Calculated properties

## calcium nitride fluoride (Pnma, orthorhombic), (101)-oriented surface
r²SCAN results
r2SCAN E$_{ads}$(CH$_4$, molecular): -0.16 eV

## Ta$_2$CdC (R$\bar{3}$m, rhombohedral)
r²SCAN results
mean atomic volume: 15.4 Å³/atom

## GaGeH$_3$CO$_3$ (P$\bar{1}$, triclinic)
HSE results
theoretical E$_g$^dir: 5.29 eV

## LiNi$_{12}$IrO$_{14}$ (R$\bar{3}$, rhombohedral)
r²SCAN+U results
theoretical density: 7.24 g/cm^3
energy relative to competing phases: 54 meV/atom

## Ca$_2$MgScAlSiS$_8$ (P2$_1$/m, monoclinic)
r²SCAN results
magnetic moment: 0.00 Bohr magnetons per atom

## CoAlO$_3$ (C2/m, monoclinic)
r²SCAN results
incompressibility: 205 GPa

## USc6C6 (R-3)
r²SCAN results
shear modulus μ: 84 GPa
E: 207 GPa

## BaMg$_5$Ge$_3$ (Pnma, orthorhombic)
r²SCAN results
incompressibility: 50 GPa

## Nd6O7Se2 (P2/m)
r²SCAN results
theoretical density: 6.67 g/cm^3
energy relative to competing phases: 39 meV/atom

## YAu$_3$Zn$_2$ (P6$_3$/mmc, hexagonal), (0001)-oriented surface
the study of adsorption in HSE06+D4 (starting from r²SCAN's structures) results
hydrogen adsorption energy E$_{ads}$ at the HSE06-D4 level: 0.15 eV
HSE06-D4 adsorption energy of CO: -0.53 eV
E$_{ads}$(H) − E$_{ads}$(CO) (HSE06+D4): 0.68 eV

## AgSbS (Pnma), (100) surface
r²SCAN+rVV10 results
surface energy σ: 0.40 J m⁻²

## ZrPtSn (F$\bar{4}$3m, cubic)
r²SCAN+rVV10 results
magnetic moment: 0.00 Bohr magnetons per atom

## TaPt3 (Pm-3m)
r²SCAN results
shear modulus μ: 67 GPa
E: 187 GPa

## ScSbO$_3$ (P$\bar{3}$1c, trigonal)
r²SCAN results
magnetic moment: 0.00 Bohr magnetons per atom

## Cu$_2$InGaTe$_2$Se$_2$ (C2, monoclinic)
r²SCAN+rVV10 results
mean atomic volume: 25.6 Å³/atom

## PdAu19Tl9PbAs4P16 (Pm), (001) surface, slab: large
r²SCAN results
meta-GGA (r2SCAN) adsorption energy for *H: -0.06 eV
r2SCAN-calculated adsorption energy E$_{ads}$ for CO: -0.49 eV
difference in adsorption energy (H minus CO) at the r2SCAN level: 0.43 eV